Simulation summary

Q: What does r²SCAN on r²SCAN+rVV10 geometries give for a surface Al atom (bonded to 3 O, and to F of the adsorbate; 0.2 Å above the adsorbate-free surface's top heavy atom) beside intact adsorbed CH2F2 on pristine α-Al₂O₃(0001) (surface coverage 0.73 nm⁻²)?
A: The Al Bader charge (ground state) is 2.48 e and the Bader charge on Al in the core-hole state, including the charge of the hole is 2.98 e.

Q: What does r²SCAN on r²SCAN+rVV10 geometries give for a surface Al atom (bonded to 3 N, and to N of the adsorbate; level with the adsorbate-free surface's top heavy atom) beside reacted SiH3(NMe2) (split into C2H8NSi (on Al and N) and H (on Al)) on clean AlN(101̄0) surface (surface coverage 1.08 nm⁻²) (remark: other products may be lower)?
A: The Al Bader charge (ground state) is 2.39 e and the Bader charge on Al in the core-hole state, including the charge of the hole is 2.68 e.

Q: What does r²SCAN on r²SCAN+rVV10 geometries give for an Al atom (in C2H6Al; bonded to 2 C, and to Si of the surface) of the adsorbed product of the step Si-H* + AlMe3 → Si-AlMe2* + CH4 on H/Si₀.₅Ge₀.₅(100)-(2×1) with two H per dimer, one on each atom (surface coverage 0.82 nm⁻²) (remark: one random arrangement of the alloy; the product may have lower forms)?
A: The Al Bader charge (ground state) is 2.12 e, the Bader charge on Al in the core-hole state, including the charge of the hole is 1.39 e and the change in adsorbate Bader electron population from the ground state to the core-hole state (overestimates electron transfer) is 1.20.

Q: What does r2SCAN meta-GGA give for Al on Zr's site next to Ta on Hf's site in HfZrO4 (Pc) (polar orthorhombic phase, Hf and Zr in alternate (001) planes, charge -2, atom: Al with 6 O at 1.90 to 2.03 Å, part of the defect)?
A: The net Bader charge on Al in the ground state is 2.52 e.

Q: What does r2SCAN meta-GGA give for a pair made of an Al substitutional on Zr and an Al substitutional on Zr in baddeleyite (ZrO₂) (charge -2, atom: Al with 5 O at 1.85 to 2.00 Å, part of the defect)?
A: The net Bader charge on Al in the ground state is 2.51 e.

Q: What does r2SCAN meta-GGA give for an Al atom (bonded to 5 O at 1.84 to 2.15 Å and 1 N at 2.00 Å; 1.9 Å into the amorphous Al2O3 from the electrode's outer plane) in a stack of amorphous Al₂O₃ sandwiched between TaN(001) electrodes (remark: one small model of the interface; the stack has a lower, rebuilt form)?
A: The Al Bader charge (ground state) is 2.58 e and the core-hole-induced increase in on-site electron occupation for bands within about 1 eV of EF is 0.02.

Q: What does r²SCAN on r²SCAN+rVV10 geometries give for an Al atom (in CH4AlO; bonded to O and C, and to 2 O of the surface) of the adsorbed product of the step O-AlMe2* + H2O → O-AlMe(OH)* + CH4 (earlier: AlMe3 monomer binds at O-H and loses Me as CH4) on hydroxylated hexagonal La2O3(0001), with 10.0 OH per nm² (coverage 0.83 per nm²) (remark: one of several forms of this termination; the surface is metastable, as it has a lower form; the product may have lower forms)?
A: The Al Bader charge (ground state) is 2.41 e.

Q: What does r2SCAN meta-GGA give for an Al atom (bonded to 1 N at 1.84 Å and 7 Ti at 2.79 to 3.17 Å; bonded to the added N; in the electrode's outer plane) at N on O's site (1.6 Å into the amorphous HfO2 from the electrode's outer plane) in a stack of amorphous HfO₂ sandwiched between Ti₃AlC(001) electrodes (remark: one small model of the interface; the stack's own moments are left out)?
A: The Al Bader charge (ground state) is -0.04 e.

Task: estimate the r²SCAN on r²SCAN+rVV10 geometries result for a surface Al atom (bonded to 8 Al, and to C of the adsorbate; 0.1 Å above the adsorbate-free surface's top heavy atom; one of 2 alike) beside reacted W(CO)6 (split into C6O5W (on Al) and O (on Al)) on Al(111) (clean surface) (surface coverage 0.91 nm⁻²) (remark: other products may be lower).
Answer: Al Bader charge (ground state) 0.93 e and Bader charge on Al in the core-hole state, including the charge of the hole -0.34 e

Task: estimate the r2SCAN meta-GGA result for Al₃Ta (I4/mmm) (TiAl3 prototype, Pearson symbol tI8).
Answer: QB of Al (8 Al + 4 Ta neighbours) 0.44 e